Formula, Space group, Case, measured, Functional, Remark, Result
Co4NiSi10, C2/m, -3.6% uniaxial strain along [010], -, DFT (r2SCAN), -, N(E) within ~0.4 eV of EF 0.261 states/eV per atom; total energy per atom referenced to zero strain 11.10 meV atom⁻¹; tension-positive uniaxial stress -7.204 GPa
Mg3Si2GeSb6, P31m, -, -, PW91, -, N(E) within ~0.4 eV of EF 0.406 states/eV per atom
ZnSn3O4, P4mm, at 0.5 GPa, -, rev-vdW-DF2, -, a 3.864 Å; unit cell dimension c 9.258 Å; density 5.833 g/cm^3; average nearest-neighbour interatomic distance 2.155 Å; distance from oxygen to the closest atom in its first coordination shell 2.005 Å; longest O–X distance (X = first-shell neighbor) 2.263 Å
Al4P3N, P-43m, -, -, SevenNet-l3i5 (machine-learned potential), -, lowest optical phonon frequency at Γ (imaginary shown as negative) 144.4 cm-1
YSc2AlN4, I4/mmm, +3% uniaxial strain along [100], -, LAK, -, hole conductivity effective mass (directional harmonic mean) 0.414 m₀
TaSn2S3Se3, P3m1, at 0.5 GPa, -, DFT-PBEsol, -, N(E) within ~0.2 eV of EF 0.250 states/eV per atom
ZnSn2PbO4, I4mm, -, -, DFT-PBEsol, -, hole conductivity effective mass (directional harmonic mean) 0.909 m₀
ZrTi6N7, C2/m, -, -, GFN1-xTB (tight binding), without LO-TO splitting, highest phonon wavenumber at q = 0 (without LO–TO splitting) 496 cm-1
YC6, Pm-3m, on the lattice of YB6, -, DFT (r2SCAN), -, N(E) within ~0.2 eV of EF 0.299 states/eV per atom
FeIrNi2, Pmm2, "+1.5% uniaxial strain along [010], other dimensions held", -, DFT-PBE, -, average nearest-neighbour interatomic distance 2.532 Å; distance from iridium to the closest atom in its first coordination shell 2.565 Å; longest Ir–X distance (X = first-shell neighbor) 2.678 Å
PtPdNi2Ge4, Pm, -1.2% biaxial strain in the (001) plane, -, DFT-PBEsol, -, V/N 14 Å³/atom
NbVP2, Imm2, "-4.5% biaxial strain in the (001) plane, other dimensions held", -, SevenNet-0 (machine-learned potential), -, total energy per atom referenced to zero strain 77.82 meV atom⁻¹; average of the two in-plane principal stresses (tension taken as positive) -20.55 GPa
Ti2Ni2GeSi3, Pm, -, -, DFT-PBEsol, -, formation energy per atom -0.5 eV per atom
WAsBr, -, "two-dimensional crystal, +0.5% biaxial strain in its plane", -, rev-vdW-DF2, without LO-TO splitting, highest phonon wavenumber at q = 0 (without LO–TO splitting) 271 cm-1
LiGaAsCl, I212121, at 6 GPa, -, DFT (r2SCAN), -, calculated lowest direct bandgap 1.321 eV
Ge2SSe, -, two-dimensional crystal, -, DFT-PBE, -, mean in-plane stiffness (2D Young's modulus) 22.80 N/m
t-HfO2, -, -, HfO2 (phase not stated): density = 10.2 g/cm³, DFT-PBE, -, a 3.604 Å; unit cell dimension c 5.264 Å; density 10.22 g/cm^3; average nearest-neighbour interatomic distance 2.069 Å; shortest interatomic distance involving Hf 2.069 Å
ScPtSb, F-43m, on the lattice of ScNiSb, -, rev-vdW-DF2, -, calculated VBM–CBM gap 0.8 eV
ZnLa2O4, I4/mmm, +2.25% shear strain between [110] and [001], -, DFT-PBEsol, doubtful, hole conductivity effective mass (directional harmonic mean) 0.673 m₀
InAl3N4, P3m1, at 6 GPa, -, PBE+D4, -, electron effective mass 0.29 m₀
Ba2PbWO6, I4/m, -, -, RPBE, -, calculated VBM–CBM gap 2.1 eV
Li6CS, P-6m2, -, -, DFT (r2SCAN), -, calculated VBM–CBM gap 0.0 eV
Y2Pd2BiSb, R3m, on the lattice of Y2Ni2BiSb, -, DFT-PBEsol, doubtful: the gap is so narrow that the bands may be inverted, electron effective mass 0.59 m₀
CsO3Br, R3m, -, -, DFT (r2SCAN), -, electron effective mass 0.91 m₀